First-principles data

DFT (r2SCAN) run on polar orthorhombic (Pca21) HfO2, stress-free, uniform polarization reversal with oxygen crossing the cation planes, through Pbcm (remark: the same calculation in r2SCAN+rVV10 missed its lab check; real films switch at far lower fields) finished: intrinsic coercive field from the path's steepest slope (forward) = 18.4 MV/cm, intrinsic coercive field from the path's steepest slope (backward) = 18.4 MV/cm